Computed values

formula  space group  case  method  remark  result
Hf0.5Zr0.5O2 in the tetragonal P42/nmc structure with Mg replacing 3.12% of the cations, charge-balanced by vacancies on 1.56% of the O sites  -  coherent with the (001) plane of the polar phase at -3% biaxial strain, in its own most stable orientation, one SQS supercell (Zr16Hf15MgO63)  HSE06 on r2SCAN+rVV10 geometries  the same calculation in r2SCAN+rVV10 missed its lab check  relative energy (polar Pca2_1 film = 0) 1.3 meV per formula unit
zinc-blende Ge0.5Si0.5  -  substitutional Ni on the Si site, ordered approximant, 1×10²⁶ neutral defects/m³  PBEsol (partly with r2SCAN force constants) + T-matrix and Boltzmann transport  the same calculation in r2SCAN missed its lab check; rough, as its electronic state depends on the k-points; the real, disordered material conducts heat much less well; the force constants are rough; sensitive to a small gap between the defect's levels  κL reduction at 300 K 79 %; increase in thermal resistivity at 300 K 35 m K/kW
monoclinic HfO2  P21/c, #14  substitutional F on the O site, defect of charge -1 on a 3-coordinated O site, orientation average, excluding phonon scattering by free carriers  PBEsol (partly with r2SCAN force constants) + T-matrix and Boltzmann transport  the same calculation in r2SCAN missed its lab check on dopants that give free carriers; the defect's scattering is probably a little low; the change in the bonds probably reaches beyond the atoms calculated; the host's anharmonic force constants fit less well than usual; sensitive to a small gap between the defect's levels  threshold defect concentration (10% decrease in lattice thermal conductivity κ_lat, 300 K) 5.8e+19 cm^-3; threshold defect concentration (50% decrease in lattice thermal conductivity κ_lat, 300 K) 8.8e+20 cm^-3
Br substituting for one Mo atom 2.3 Å beneath the stepped Mo(321) surface  -  -  RPBE on rescaled rev-vdW-DF2 geometries  the same calculation in rev-vdW-DF2 missed its lab check on pure metals  substitution energy of Br for Mo (Br referenced to gas-phase HBr minus ½ H2, Mo to solid Mo) 4.43 eV; solute segregation energy (zero at the corresponding site 4.0 Å deep, negative where this site is more stable) 0.20 eV
InGaZnO4 (amorphous)  -  Zn atom (bonded to 4 O; 2.93 Å from the defect) at interstitial H (charge +1; as a hydroxyl; nearest metals Zn at 2.4 Å, Ga at 2.5 Å, In at 2.8 Å, In at 2.9 Å and Zn at 2.9 Å)  r²SCAN  not checked against measurements; a learned potential made the glass; includes a lasting rearrangement of the glass; without the cell's charged background, about 0.2 eV higher per unit of positive charge; with the core hole its sign may differ  ΔEB(Zn 1s, initial state) with respect to the pristine-film Zn average -0.03 eV; initial-state Zn 1s core-level binding energy shift relative to the same atom in the defect-free structure 0.07 eV
amorphous InGaZnO_x (In/Ga/Zn molar ratio 1/3/6)  -  Ga atom (bonded to 5 O at 1.82 to 2.06 Å), defect-free, melt-quenched sample 4  r²SCAN  such values missed their lab check; a learned potential made the glass  ⁷¹Ga C_Q -11.0 MHz; quadrupolar asymmetry 0.36
Mo_S in freestanding 1L MoS2 (2H phase, biaxial strain ε = −2%)  -  -  r2SCAN+rVV10  such values missed their lab check  E(+1/0) - E_VBM 0.50 eV; E_CBM - E(+1/0) 1.53 eV; charge-state transition energy E(+1/0) on the absolute vacuum scale -5.61 eV; E(0/-1) - E_VBM 1.49 eV; E_CBM - E(0/-1) 0.54 eV; charge-state transition energy E(0/-1) on the absolute vacuum scale -4.62 eV
free-standing ZrO2 slab (parent phase: tetragonal P42/nmc, orientation: (100), cation layers: 8)  -  indexed with a = 3.6 Å, b = 3.6 Å, c = 5.2 Å, clean slab biaxially strained by -3%  r2SCAN+rVV10  not checked against measurements; the film left that phase as it relaxed, and what it became depends on the search  surface excess energy per unit area, averaged over both sides and referenced to the equally strained crystal 1.537 J m-2; energy with respect to strain-free monoclinic bulk (P21/c) 546.0 meV per cation; absolute difference in E_vac between the top and bottom surfaces 0.00 eV
SiMe2(NMe2)2 adsorbed on fluorinated β-Ga2O3(010), with 2.9 terminal F and 8.7 bridging F per nm²  -  undissociated, 0.73 molecules/nm²  r2SCAN+rVV10  the surface is metastable, as it has a lower form  d_min(N_ads-Ga_surf) 2.06 Å; largest Si-N bond length change upon adsorption 0.178 Å; largest C-N bond length change upon adsorption 0.063 Å; largest Si-C bond length change upon adsorption 0.021 Å
gas-phase reaction Mo(EtCp)2H2 → Mo(EtCp)H2 + EtCp  -  -  ωB97M-V//PBE0-D3(BJ)  not checked against measurements; unsure, as CCSD(T) disagrees; a ground state's spin is unsure  bond strength as the dissociation enthalpy at T = 298 K 481.1 kJ/mol; Gibbs free energy of reaction at 298 K and 1 bar 401 kJ/mol; Gibbs free energy of reaction at 500 K and 1 bar 346 kJ/mol; Gibbs free energy of reaction at 700 K and 1 bar 290 kJ/mol
reaction HCl + SiH2(SiH3)2 → SiH2Cl(SiH3) + SiH4 in aqueous solution  -  1 molar in pure water, molecules treated as undissociated, explicit solvent omitted  DLPNO-CCSD(T)/CBS//B3LYP-D4 plus ωB97M-V/SMD solvation  checked against only a few measurements  G(products) − G(reactants) at 25 °C -78.4 kJ/mol
a Si dangling bond (backed by three C) with added Cl near the interface of SiO2 on the polar faces of 4H-SiC  -  0.8 Å into the 4H-SiC from interface 1, the Si face, (0001), of 4H-SiC against SiO2  HSE  one site in one model; the site was built around H, so may be tight; a lower structure may be missing; not checked against measurements  Eb(Cl) at constant q = 0 (vs. free Cl atom, Eb > 0 means bound) 2.85 eV; BE vs. free Cl atom (EF at 4H-SiC VB edge, positive = bound) 1.13 eV; Eb vs. free Cl atom (EF = Ev + Eg/2 in 4H-SiC, > 0 if bound) 2.70 eV; energy gain on capture of a neutral Cl atom from vacuum (Fermi level at the 4H-SiC conduction-band minimum, positive if exothermic) 2.77 eV